DFT results

Q: What does TASK give for near-interfacial V_O defect with one N atom added, a-Hf0.5Zr0.5O2 on a-SiO2 (1.2 Å into the amorphous Hf0.5Zr0.5O2 from interface 1) (remark: one site in one model; shallow levels aren't counted; the passivant doesn't stay bonded at the defect; the defect moves or rebonds away from this site; includes a wider rearrangement of the stack; a more oxidized form may be more stable)?
A: The thermodynamically stable charge state with E_F at the valence band maximum of amorphous Hf0.5Zr0.5O2 is 5 e and the stable charge state at the CBM of amorphous Hf0.5Zr0.5O2 is -1 e.